Computed values

BaCaTi2O6 (Imm2), +2% biaxial strain in the (001) plane | GGA-PBEsol | hole mass (harmonic mean over directions): 1.366 m_e | energy relative to the unstrained cell: 9.886 meV/atom | mean in-plane stress, positive in tension: 6.536 GPa
Al2Ni (I4/mmm, #139) | r²SCAN | density of states within about 0.2 eV of the Fermi level: 0.251 states/eV per atom | mean Fermi velocity: 7.979 10⁵ m/s